{"formula": "SrZn₂N₂", "sg": "#10", "case": "under uniaxial strain of +0.8% in the [100] direction", "xc": "PBEsol", "density of states within about 0.2 eV of the Fermi level [states/eV per atom]": 0.210, "energy relative to the unstrained cell [meV/atom]": 0.234, "uniaxial stress, positive in tension [GPa]": 0.757}
{"formula": "AuAlSe₂", "sg": "#156", "xc": "r2SCAN", "density of states within about 0.2 eV of the Fermi level [states/eV per atom]": 0.178, "mean Fermi velocity [10⁵ m/s]": 2.665}
{"formula": "PtPdNi₂Si₄", "sg": "#6", "case": "biaxial ε∥ = -1%, (010) plane", "xc": "LDA", "density of states within about 0.2 eV of the Fermi level [states/eV per atom]": 0.309, "energy relative to the unstrained cell [meV/atom]": 1.695, "mean in-plane stress, positive in tension [GPa]": -1.881}
{"formula": "SrCaRu₂O₆", "sg": "#123", "case": "at 4 GPa", "xc": "PBEsol", "remark": "doubtful", "density of states within about 0.2 eV of the Fermi level [states/eV per atom]": 0.504, "largest spin moment on one atom [μB]": 0.855}
{"formula": "RuNiBi2", "sg": "P-3m1", "xc": "WC", "density of states within about 0.2 eV of the Fermi level [states/eV per atom]": 0.717, "mean Fermi velocity [10⁵ m/s]": 4.860}
{"formula": "GeMo₂SnTe₆", "sg": "#146", "xc": "rev-vdW-DF2", "density of states within about 0.2 eV of the Fermi level [states/eV per atom]": 0.458, "spin polarisation near the Fermi level [%]": 72.37, "largest spin moment on one atom [μB]": 1.884}
{"formula": "Hf₂ZrTiN₄", "sg": "#25", "case": "biaxial ε∥ = +1%, (001) plane", "xc": "PBE", "density of states within about 0.2 eV of the Fermi level [states/eV per atom]": 0.365, "energy relative to the unstrained cell [meV/atom]": 3.455, "mean in-plane stress, positive in tension [GPa]": 4.959}
{"formula": "Co₂P", "sg": "#225", "xc": "r2SCAN", "density of states within about 0.2 eV of the Fermi level [states/eV per atom]": 0.461, "mean Fermi velocity [10⁵ m/s]": 5.552}